Computed values

When the reaction Al(C2H5)2(EtCp)* → Al(C2H5)2* + (EtCp)* on Al/Co-terminated CoAl(110) is calculated with optB88-vdW//rev-vdW-DF2 (remark: the same calculation in rev-vdW-DF2 missed its lab check; an adsorbate's ring lies on the surface, and has nearly left its metal), the activation energy from the adsorbed reactant is 0.54 eV.

When the reaction Ni(dmap)2* → Ni(CH3N(CH3)CHCH(CH3)O)(dmap)* + H* on Ni/Si-terminated NiSi(111) precovered with 2.6 N(CH3)2 per nm² (1.54 nm² cell, dmap: 1-dimethylamino-2-propoxide) is calculated with optB88-vdW//rev-vdW-DF2 (remark: the same calculation in rev-vdW-DF2 missed its lab check on clean surfaces' barriers; the layer rearranges into a higher form than its reference, and a lower one may exist), the activation energy from the adsorbed reactant is 2.13 eV.

We ran r2SCAN+rVV10//rev-vdW-DF2 on the elementary step CCF₃* + * → CCF₂* + F* on Ir(100) (remark: the same calculation in rev-vdW-DF2 missed its lab check) and found that its activation energy from the adsorbed reactant is 1.12 eV.

When the loss of one Cl atom from adsorbed CH₃Cl to the Hf/N-terminated HfN(100) surface, leaving CH₃* and Cl* is calculated with r2SCAN+rVV10//rev-vdW-DF2 (remark: the same calculation in rev-vdW-DF2 missed its lab check), the activation energy from the adsorbed reactant is 0.03 eV and the E_TS − E(gas-phase reactant) is -0.66 eV.

When the reaction Al(CH3O)I* → AlI* + CH3O* on Al-terminated D023-ZrAl3(110) is calculated with r2SCAN+rVV10//rev-vdW-DF2 (remark: the same calculation in rev-vdW-DF2 missed its lab check), the activation energy from the adsorbed reactant is 0.72 eV.

When the decomposition of surface-bound SiCl₄ to surface-bound SiCl₃ and Cl on Si-terminated PtSi(011) (b < a < c) bearing an Pt precoverage of 10.1 per nm² (lateral cell area: 1.58 nm²) is calculated with RPBE//rev-vdW-DF2 (remark: the reactant is unbound in this method, so this means little), the activation energy from the adsorbed reactant is 0.29 eV.

We ran rev-vdW-DF2 on the splitting of surface-bound HI into hydrogen and iodine adatoms on the (110) face of molybdenum already carrying 1.8 CH₂CHCHCH₂ per square nanometer (lateral cell area: 1.12 nm²) (remark: this method missed its lab check on clean surfaces' barriers; the layer has a lower arrangement that the search missed; the saddle is mainly another motion than the bond's breaking) and found that its activation energy from the adsorbed reactant is 0.15 eV and its transition-state energy relative to the separately adsorbed products is 2.79 eV.

We ran rev-vdW-DF2 on CH₂CHC(ads) → CHCHC(ads) + H(ads) on Si-terminated Mo₅Si₃(110) (remark: this method missed its lab check) and found that its activation energy from the adsorbed reactant is 1.37 eV.

We ran optB88-vdW//rev-vdW-DF2 on the reaction H2O* → OH* + H* on Rh(111) precovered with 3.0 PF3 per nm² (1.01 nm² cell) (remark: the same calculation in rev-vdW-DF2 missed its lab check on clean surfaces' barriers) and found that its activation energy from the adsorbed reactant is 1.07 eV, its transition-state energy relative to the separately adsorbed products is 0.97 eV, its E_TS − E(gas-phase reactant) is 0.46 eV and its E_TS(covered) − E_TS(clean), both relative to the gas phase is 0.02 eV.

When the reaction HCOOH* → HCOO* + H* on Ru(10-15) precovered with 1.2 chd per nm² (1.69 nm² cell, chd: 1,3-cyclohexadiene) is calculated with r2SCAN+rVV10//rev-vdW-DF2 (remark: the same calculation in rev-vdW-DF2 missed its lab check on clean surfaces' barriers), the activation energy from the adsorbed reactant is 0.42 eV and the transition-state energy relative to the separately adsorbed products is 1.76 eV.

We ran optB88-vdW//rev-vdW-DF2 on scission of SiH₃CH₃* into CH₃* and SiH₃* on Si-terminated WSi₂ (112) in its tetragonal form, precovered with 16.9 F atoms per nm² (lateral cell area: 1.24 nm²) (remark: the same calculation in rev-vdW-DF2 missed its lab check on clean surfaces' barriers; the surface itself rearranges; the layer rearranges into a lower form than its reference; the layer has a lower arrangement that the search missed; the barrier may be too high, as the path starts above the reactants' lowest state; counts from the reactant's rearranged layer; the top may be too high, as its layer is in a higher form than the reactant's; may include a further rebuilding of the surface; only an estimate, as no saddle converged) and found that its activation energy from the adsorbed reactant is 5.73 eV.

When the loss of one H atom from adsorbed CH₃N(CH₂)CH₃ to the Al/Ru-terminated RuAl(110) surface, leaving CH₃N(CH)CH₃* and H* is calculated with optB88-vdW//rev-vdW-DF2 (remark: the same calculation in rev-vdW-DF2 missed its lab check), the activation energy from the adsorbed reactant is 0.27 eV.